Calculated properties

Compound & Space group & System & Method & Remark & Result \\
\hline
Ge-I & - & substitutional magnesium (MgGe), charge -2, no free-carrier scattering & r²SCAN + T-matrix and Boltzmann transport & this method missed its lab check on dopants that give free carriers & phononic thermal conductivity at 300 K with 1 × 10¹⁷ defects per cubic centimeter 60.3 W/(m K); lattice thermal conductivity at 300 K for a defect concentration of 1 × 10¹⁸ cm⁻³ 59.5 W/(m K); lattice thermal conductivity at 300 K for a defect concentration of 1 × 10¹⁹ cm⁻³ 53.7 W/(m K); lattice thermal conductivity at 300 K for a defect concentration of 1 × 10²⁰ cm⁻³ 35.7 W/(m K); κ$_L$ at 300 K with 1 × 10²¹ defects/cm³ 14.8 W/(m K) \\
cubic MgO & Fm$\bar{3}$m & substitutional arsenic impurity at the oxygen site (AsO), charge +1, 2 unpaired electrons, no free-carrier scattering & HSE06 (partly with r²SCAN force constants) + T-matrix and Boltzmann transport & the same calculation in r2SCAN missed its lab check on dopants that give free carriers; the defect's scattering is probably a little low; leaves out scattering by the defect's spin or reorientation & defect concentration for a 10% reduction in lattice thermal conductivity at 300 K 1.3e+19 cm^-3; defect concentration for a 50% reduction in lattice thermal conductivity at 300 K 2e+20 cm^-3 \\
alpha-GaN & - & gallium–nitrogen divacancy (VGa–VN), charge +3, spin 3/2, about Cs symmetry, nucleus: N with 4 Ga at 1.93 to 1.96 Å, 2.99 Å from the atom with the most spin, mean of 2 alike & HSE06 & a state with opposed spins is lower; the ground state is unsure & ¹⁴N isotropic hyperfine coupling constant 1.56 MHz; axial part b of the ¹⁴N hyperfine interaction (A∥ = a$_{iso}$ + 2b) 0.81 MHz; ¹⁴N NQCC 0.21 MHz; η$_Q$ 0.50; spin density integrated over the atom's Voronoi cell 0.042 electrons; integrated s spin density inside the atomic PAW sphere 0.002 electrons \\
diamond cubic Si & Fd$\bar{3}$m & platinum-carbon pair (Pt$_{Si}$–C$_{i}$), charge +1, spin 1/2, about Cs symmetry, nucleus: Pt with 5 Si at 2.40 to 2.68 Å, part of the defect, 3.6 Å from the atom with the most spin & HSE06 & - & spin density integrated over the atom's Voronoi cell 0.004 electrons; N$_p$↑ − N$_p$↓ in the atom's PAW sphere 0.001 electrons; atomic d spin population ρ$_d$ (PAW sphere) -0.006 electrons \\
Si$_3$N$_4$ with an overlayer of SiO$_2$ & - & Si atom (bonded to 4 N at 1.68 to 1.82 Å; 3.1 Å from the defect's centre; 6.9 Å into the amorphous Si3N4 from the interface) at an N vacancy (charge -1; 4.6 Å into the amorphous Si3N4 from the interface) in a stack & PBEsol ΔSCF on HSE06 geometries & atoms' shifts narrowly missed their lab check; one small model of the interface; the frozen core made Si's shifts 12% too large in test molecules & XPS binding-energy shift of Si 2p from the same atom's defect-free value -0.57 eV; initial-state Si 2p binding energy shift relative to the same atom in the defect-free structure -0.55 eV; Si 2p ΔBE, final-state part (with defect minus without, same atom) -0.02 eV \\
amorphous mixed oxide of indium, gallium and zinc in the atomic proportions 3:1:1 & - & Zn atom (bonded to 4 O; 2.78 Å from the defect) (the higher in coupling of 2 such) at an O vacancy holding two H (charge 0; as two H on metals; the missing O was bonded to 1 In and 3 Zn; nearest metals Zn at 1.9 Å, Zn at 2.1 Å, In at 2.1 Å, Zn at 2.8 Å and Zn at 3.3 Å) & r2SCAN & such values missed their lab check; a learned potential made the glass & C_Q(⁶⁷Zn) 26.9 MHz; asymmetry parameter η of the electric field gradient tensor 0.07 \\
a-HfO$_2$ slab with 6.7 surface OH per nm² & - & reaction MoO2Cl2 → MoO2Cl* + Cl* at a full inhibitor layer of (dimethylamino)trimethylsilane (bound by SiMe3(NMe2) + H* → SiC3H9* + C2H7N; 2.5 per nm²), 1.19 nm² cell & rev-vdW-DF2//r²SCAN+rVV10 & not checked against measurements; one patch of a glass that a learned potential made & transition-state level, with the zero of energy at the separated reactants 0.40 eV; transition-state energy relative to the adsorbed state 1.23 eV; change in transition-state energy due to the inhibitor (inhibited − uninhibited, most favorable site on each) 1.74 eV \\
hexagonal Si$_2$Ta & P6$_2$22 & vacancy-mediated nickel diffusion, on Si's site, paired with a vacancy of Si, rich limits set by the pure elements or spontaneous vacancies, ignoring other compounds & optB86b-vdW on r²SCAN geometries & the same calculation in r2SCAN missed its lab check; diffusion in real samples may be far faster & E$_a$ for diffusion, equilibrium c$_v$, Ta-rich 2.47 eV; E$_a$ for diffusion, equilibrium c$_v$, Si-rich 3.15 eV \\
acac adsorbed on Al/Co-terminated CoAl(110) & - & acac: acetylacetonate & r²SCAN+rVV10//rev-vdW-DF2 & the same calculation in rev-vdW-DF2 missed its lab check; the slab's lower magnetic state isn't used & ΔE$_f$ (vs. CH$_4$(g), H$_2$O(g), H$_2$(g)) 3.83 eV \\
I⁻ production by DEA to gas-phase SnClI$_2$ with SnClI as the neutral fragment & - & - & B2GP-PLYP-D3(BJ)//ωB97X-D3(BJ) & not checked against measurements & thermodynamic threshold energy at 0 K -2.00 eV \\
antipolar orthorhombic (Pbca) HfO$_2$ doped with 18.8 cat.% Ce & - & stress-free, one quasi-random Hf26Ce6O64 cell & PBEsol & - & smallest of the three pseudocubic lattice parameters 5.089 angstrom; intermediate axis length of the pseudocubic unit cell 5.127 angstrom; longest edge of the pseudocubic cell 5.268 angstrom \\
the (1 1 10)[1-10] symmetric tilt grain boundary in C11b WSi2 & - & - & PBEsol + SOC + Landauer transport & the same calculation in r2SCAN missed its lab check on pure metals' clean boundaries; sensitive to the cell, as the crystal has few channels & RA product 7.64 fΩ m²; average electron reflection coefficient 54.9 %; G/A (Landauer) 0.07184 ×10¹⁵ S/m² \\